DFT results

crystal, symmetry, theory, remark, formation energy referenced to the I4/mmm phases of Co2ZrGe2 and Co2NbGe2 [meV per atom]
Co4ZrNbGe4, Cmmm, LDA, doubtful: it includes the strain energy of another functional's geometry, 0.447